compound & space group & functional & result \\
\hline
La2PtGe & Amm2 & a learned potential, harmonic, on a structure that the potential relaxed and DFT didn't & MLIP-predicted lowest ω$_{opt}$(Γ) (< 0 if imaginary) 72 cm-1; highest Γ-point phonon frequency without LO-TO splitting (machine-learning potential) 160 cm-1; lowest phonon frequency at cell-doubling wavevectors from a machine-learning potential (negative if imaginary) 45 cm-1; frequency of the most unstable phonon mode with a machine-learned interatomic potential (negative, or 0 if all modes are stable) 0 cm-1; upper limit of the phonon spectrum predicted by an ML potential 176 cm-1; average phonon frequency from a machine-learning interatomic potential 104 cm-1 \\
orthorhombic Ti$_3$ScN$_4$ & Cmmm & a learned potential, harmonic, on a structure that the potential relaxed and DFT didn't & MLIP-predicted lowest ω$_{opt}$(Γ) (< 0 if imaginary) 197 cm-1; highest Γ-point phonon frequency without LO-TO splitting (machine-learning potential) 657 cm-1; lowest phonon frequency at cell-doubling wavevectors from a machine-learning potential (negative if imaginary) -77 cm-1; frequency of the most unstable phonon mode with a machine-learned interatomic potential (negative, or 0 if all modes are stable) -77 cm-1; upper limit of the phonon spectrum predicted by an ML potential 657 cm-1 \\
FeBi2 & I4/mcm & a learned potential, harmonic, on a structure that the potential relaxed and DFT didn't & MLIP-predicted lowest ω$_{opt}$(Γ) (< 0 if imaginary) 49 cm-1; highest Γ-point phonon frequency without LO-TO splitting (machine-learning potential) 134 cm-1; lowest phonon frequency at cell-doubling wavevectors from a machine-learning potential (negative if imaginary) 41 cm-1; frequency of the most unstable phonon mode with a machine-learned interatomic potential (negative, or 0 if all modes are stable) 0 cm-1; upper limit of the phonon spectrum predicted by an ML potential 135 cm-1; average phonon frequency from a machine-learning interatomic potential 81 cm-1 \\
orthorhombic Al$_3$Hf$_2$ & Fdd2 & a learned potential, harmonic, on a structure that the potential relaxed and DFT didn't & MLIP-predicted lowest ω$_{opt}$(Γ) (< 0 if imaginary) 67 cm-1; highest Γ-point phonon frequency without LO-TO splitting (machine-learning potential) 394 cm-1; lowest phonon frequency at cell-doubling wavevectors from a machine-learning potential (negative if imaginary) 49 cm-1; frequency of the most unstable phonon mode with a machine-learned interatomic potential (negative, or 0 if all modes are stable) 0 cm-1; upper limit of the phonon spectrum predicted by an ML potential 394 cm-1; average phonon frequency from a machine-learning interatomic potential 212 cm-1 \\